r2SCAN meta-GGA predicts that K2CuPt2O6 (space group C2/m) has an energy above the convex hull of 0.0 meV atom⁻¹, an E_coh per atom of 4.13 eV per atom, a mass density of 6.83 g/cm3 and a ΔE_f with SOC of -1.053 eV per atom.

r2SCAN meta-GGA gives cubic V4WMo (space group F-43m) a Re(ε) at 633 nm of 13 and an optical dielectric constant (imaginary part, 633 nm) of 44.